Calculated properties

Ti3TaRu4 (P4/mmm, #123) was studied in PBEsol, where its formation energy per atom equals -0.7 eV atom⁻¹. Within HSE06, K2MoCl4Br2 (I4/mmm, #139) is found to have an atomic volume of 30 Å³ per atom. Ta2WAl9 (Fmmm) was studied in PBEsol, where its bulk modulus B equals 143 GPa. Within PBEsol, RaSr2Se3 (P-3m1) is found to have a bulk modulus B of 42 GPa. Cs2NaRhF6 (Fm-3m, #225) (biaxially strained by +3% in the (001) plane) was studied in PBEsol, where its static εr equals 9. TlPSSe2 (Immm, #71) was studied in HSE06, where its theoretical Eg equals 2.1 eV. VNb3C2N2 (P3m1, #156) was studied in HSE12+SOC, where its atomic volume equals 10 Å³ per atom. Rb2KIrCl6 (I4/m) was studied in PBEsol, where its minimum optical phonon frequency ω_min at the Γ point (imaginary modes negative) equals 13.36 cm⁻¹, its average high-frequency dielectric constant equals 3.061 and its direction-averaged n(0) equals 1.750.